Computed values

vacuum-separated HfO₂ (112) slab containing 8 cation planes and constructed from the tetragonal structure (space group P42/nmc), hkl in the 3.6 × 3.6 × 5.2 Å cell setting, 2 H₂O/36 Å² adsorbed on each face by PBEsol on r2SCAN+rVV10 geometries (remark: not checked against measurements; it may have no barrier to the lower form; only metastable) → energy relative to the bulk monoclinic (P21/c) phase and free H2O at 0 K 160.1 meV per cation
a free-standing (101) film of 5 cation layers cut from tetragonal (P42/nmc) Hf0.5Zr0.5O2, indexed on a 3.6 × 3.6 × 5.2 Å cell, Hf and Zr in alternate planes, with 5 H2O taken up on each face per 45 Å² cell by LDA on r2SCAN+rVV10 geometries (remark: not checked against measurements; it may have no barrier to the lower form; only metastable) → energy relative to the bulk monoclinic (P21/c) phase and free H2O at 0 K -209.4 meV per cation
antipolar Pbca ZrO₂ (201) slab in vacuum (8 cation layers), hkl in the 10.1 × 5.3 × 5.1 Å cell setting, 6 H₂O/75 Å² adsorbed on each face by PBEsol on r2SCAN+rVV10 geometries (remark: not checked against measurements) → energy relative to the bulk monoclinic (P21/c) phase and free H2O at 0 K -18.0 meV per cation, energy of the crystal that it was cut from relative to the bulk monoclinic (P21/c) phase 41.0 meV per cation